First-principles data

Compound  Space group  System  Theory  Remark  Result
ScSbTe3  -  freestanding sheet, bilayer, one layer rotated by 180°, Te over deeper-lying Te  r²SCAN+D3(BJ)  doubtful  ionization potential 3.5 eV
GaIn3Te2S2  P3m1, #156  -  DFT-r2SCAN  -  calculated energy gap 0.5 eV
Ag2K4AsP  Amm2, #38  superlattice with 1/1 periodicity  PET-OMAD-S (machine-learned potential)  -  Debye temperature from elastic wave velocities 206.4 K
Nb5TaC3N3  P-62m, #189  superlattice with 2/2 periodicity  DFT-PBEsol  -  heat of formation -1.0 eV atom⁻¹
La2Te2BrCl  P21/c, #14  superlattice with 2/2 periodicity  MACE-MPA-0 (machine-learned potential)  -  atomic volume 30 A^3/atom
ordered Sc0.5In0.5N  P3m1, #156  superlattice with 4/4 periodicity  revPBE  -  electron effective mass m* 0.21 m_0
SnCsP  P63mc, #186  -  LAK  -  atomic volume 35 A^3/atom
ordered Cs0.5Rb0.5Br  P4/mmm, #123  superlattice with 4/4 periodicity  DFT-PBE  doubtful: the result may have an error that comes from the set-up or the analysis  direction-averaged hole mass m_h (harmonic mean) 3.711 m_0
dibismuth tritelluride (Bi2Te3)  -  freestanding sheet, bilayer, parallel stacking, Te over Te  r²SCAN+rVV10  -  CBM depth below vacuum 4.4 eV
Bi8AuPd  C222, #21  -  DFT-r2SCAN  -  atomic volume 29 A^3/atom
SnZnO2  P4/nmm, #129  superlattice with 2/2 periodicity  r²SCAN+rVV10  -  electron effective mass m* 0.37 m_0
tungsten(IV) sulfide (WS2)  -  freestanding sheet, bilayer, parallel stacking, S over S  HSE06@PBE  -  CBM depth below vacuum 3.5 eV
SnHfO4  P21/c, #14  -  DFT-PBEsol  -  atomic volume 12 A^3/atom
Bi2Na2S3Te  Cm, #8  -  PET-OMat-S (machine-learned potential)  -  heat of formation -0.7 eV atom⁻¹
TaAsP  P4/mmm  1 + 1 superlattice  WC  -  calculated energy gap 0.0 eV
NiCoPd2Si4  P4mm, #99  superlattice with 1/1 periodicity  SevenNet-l3i5 (machine-learned potential)  -  atomic volume 13 A^3/atom
CrTiN2  P4/nmm, #129  superlattice with 4/4 periodicity  DFT-PBEsol  not the ground state  heat of formation -1.2 eV atom⁻¹
GaAlY2N4  P3m1, #156  superlattice with 1/1 periodicity  DFT-PBEsol  -  theoretical density 4.778 g cm⁻³; ⟨d_NN⟩ 1.999 angstrom; lattice parameter along the a axis 3.491 angstrom; unit-cell parameter c 10.88 angstrom; mean nearest-neighbour (NN) distance of gallium for a coordination number of 4 2.040 angstrom; mean nearest-neighbour (NN) distance of aluminum for a coordination number of 4 2.016 angstrom
MoSeTe  -  freestanding sheet, bilayer, parallel stacking, Te over Mo  DFT (LDA)  doubtful  ionization potential 5.7 eV
CrAlTa2Ti4C4  P-6m2, #187  superlattice with 1/1 periodicity  PET-OMat-S (machine-learned potential)  -  bulk modulus B_0 200 GPa
MgSrCa2Si2  Pmc21, #26  superlattice with 1/1 periodicity  PET-OMat-S+D3(BJ) (machine-learned potential)  -  polycrystalline shear modulus in the Voigt-Reuss-Hill approximation 26.52 GPa; E_VRH 64.71 GPa; frequency of the highest optical mode at Γ in the computed cell 273.0 cm⁻¹; VRH Poisson's ratio 0.220; polycrystalline longitudinal elastic wave velocity v_l 5.239 km/s; transverse elastic wave velocity in the polycrystal 3.139 km/s
InAuSe2  -  freestanding sheet  DFT-HSE06  -  calculated energy gap 0.0 eV
ordered AlP0.5As0.5  R3m, #160  -  GFN1-xTB (tight binding)  -  bulk modulus B_0 69 GPa
ordered PdGe0.5Si0.5  Pmn21, #31  -  DFT-PBE  doubtful: it includes the strain energy of another functional's geometry  heat of formation -0.5 eV atom⁻¹
GaInAlP3  Pm, #6  superlattice with 1/1 periodicity  DFT-PBEsol  -  theoretical density 3.853 g cm⁻³; ⟨d_NN⟩ 2.388 angstrom; lattice parameter along the a axis 6.841 angstrom; lattice parameter b 3.955 angstrom; unit-cell parameter c 9.700 angstrom; conventional unit cell angle β 90.06 degrees
InNaSe2  I-42d, #122  -  DFT (LDA)  doubtful: it includes the strain energy of another functional's geometry  heat of formation -0.8 eV atom⁻¹
cadmium dichloride (CdCl2)  -  freestanding sheet  DFT-HSE06  -  CBM depth below vacuum 3.8 eV
PbCdCs2Br3Cl3  R3m, #160  superlattice with 1/1 periodicity  DFT-PBEsol  -  atomic volume 34 A^3/atom
ordered PbGe0.5Si0.5  P-4m2, #115  -  SevenNet-0 (machine-learned potential)  -  atomic volume 33 A^3/atom
FeWSi2  Amm2  -  MACE-MPA-0 (machine-learned potential)  -  polycrystalline shear modulus in the Voigt-Reuss-Hill approximation 60.21 GPa; E_VRH 162.1 GPa; frequency of the highest optical mode at Γ in the computed cell 393.6 cm⁻¹
HfNbC2  P-6m2  -  DFT (LDA)  -  density of states within about 0.4 eV of the Fermi energy 0.283 states/eV per atom
ordered W0.5Mo0.5S2  P-6m2, #187  -  rev-vdW-DF2  -  atomic volume 18 A^3/atom